Computed values

Calculations on triclinic AgMgBe2AlTe5 (No. 1) with ensemble Monte Carlo (on r²SCAN's valleys corrected by HSE06) yield a drift velocity of electrons at 100 kV/cm of 0.76 10⁷ cm/s. With ensemble Monte Carlo (on r²SCAN's valleys corrected by HSE06), we obtain for tetragonal InAl4P5 (No. 82) a drift velocity of electrons at 100 kV/cm of 1.30 10⁷ cm/s. With ensemble Monte Carlo (on r²SCAN's valleys corrected by HSE06), we obtain for monoclinic MgCd2Te3 (No. 9) a drift velocity of electrons at 100 kV/cm of 0.63 10⁷ cm/s.